DFT results

Compound	Space group	Functional	Result
MgSb2O6	P42/mnm	r²SCAN	mean electron effective mass 0.31 electron masses
AlCs2LiP2	Ibam	r2SCAN+rVV10	density 3.77 g/cm³; energy above competing phases -59 meV/atom; cohesive energy 3.12 eV/atom